Computed values

1. monoclinic ZrO₂, Cl_{O}-Fᵢ pair, charge -1, spin 1/2, on the O site with 3 Zr at a mean 2.09 Å, about C1 symmetry: r²SCAN on HSE06 geometries net spin on all the Cl atoms 0.01 electrons, net spin on all the F atoms 0.01 electrons, net spin on all the O atoms 0.26 electrons, net spin on all the Zr atoms 0.71 electrons